Q: What does PBEsol+DMFT give for a niobium atom occupying a copper lattice site (NbCu) in 3R delafossite CuYO₂ (with 14.3% niobium) (remark: doubtful: the cells may differ in a second way, such as a distortion that only some of them made, so their differences needn't come from the stated change)?
A: The largest paramagnetic-state d-shell local moment at long times is 1.604 μ_B and the maximum equal-time d-shell moment is 2.024 μ_B.

Q: What does PBEsol+DMFT give for the (010) CuPtFe surface [#44] (thickness t = 9.1 Å)?
A: The largest paramagnetic-state d-shell local moment at long times is 2.890 μ_B and the maximum equal-time d-shell moment is 2.986 μ_B.

Q: What does PBEsol+DMFT give for the neutral selenium vacancy (VSe) (3-fold site) in Cr₄GeSe₈ [#216] (26-atom supercell)?
A: The largest paramagnetic-state d-shell local moment at long times is 3.657 μ_B and the maximum equal-time d-shell moment is 3.825 μ_B.

Task: estimate the PBEsol+DMFT result for the (0001) Pd₂Se₃ surface [#167] (thickness t = 8.2 Å).
Answer: largest paramagnetic-state d-shell local moment at long times 0.102 μ_B, maximum equal-time d-shell moment 0.943 μ_B and quasiparticle mass renormalization 1.081

Task: estimate the PBEsol+DMFT result for an iron atom occupying a manganese lattice site (FeMn) in MnSc₂S₄ [#12] (1-in-4 replacement).
Answer: largest paramagnetic-state d-shell local moment at long times 4.719 μ_B and maximum equal-time d-shell moment 4.750 μ_B

Q: What does PBEsol+DMFT give for Co₄Ir₆RuMo [#2]?
A: The largest paramagnetic-state d-shell local moment at long times is 0.431 μ_B, the maximum equal-time d-shell moment is 1.759 μ_B and the quasiparticle mass renormalization is 1.438.

Task: estimate the PBEsol+DMFT result for a zinc atom occupying a palladium lattice site (ZnPd) in L12 Pd₃Fe [#221] (1-in-24 replacement).
Answer: largest paramagnetic-state d-shell local moment at long times 2.995 μ_B and maximum equal-time d-shell moment 3.098 μ_B

Q: What does PBEsol+DMFT give for a tin atom occupying a cobalt lattice site (SnCo) in Heusler AlCo₂Ta (1-in-16 replacement)?
A: The largest paramagnetic-state d-shell local moment at long times is 0.559 μ_B and the maximum equal-time d-shell moment is 1.463 μ_B.

Q: What does PBEsol+DMFT give for a phosphorus atom occupying a selenium lattice site (PSe) in Bi₂Ni₃Se₂ [#199] (1-in-8 replacement)?
A: The largest paramagnetic-state d-shell local moment at long times is 0.044 μ_B and the maximum equal-time d-shell moment is 0.977 μ_B.

Task: estimate the PBEsol+DMFT result for Pt substituting for Ag in Mo6CoAg [Pm-3] (1 in 4).
Answer: largest paramagnetic-state d-shell local moment at long times 0.526 μ_B and maximum equal-time d-shell moment 1.770 μ_B

Task: estimate the PBEsol+DMFT result for Co2Pt3Cu [P4/mmm].
Answer: largest paramagnetic-state d-shell local moment at long times 1.321 μ_B, maximum equal-time d-shell moment 1.800 μ_B and quasiparticle mass renormalization 2.685

Q: What does PBEsol+DMFT give for the (100) Co₃Cr surface [#139] (thickness t = 5.2 Å)?
A: The largest paramagnetic-state d-shell local moment at long times is 2.742 μ_B and the maximum equal-time d-shell moment is 3.281 μ_B.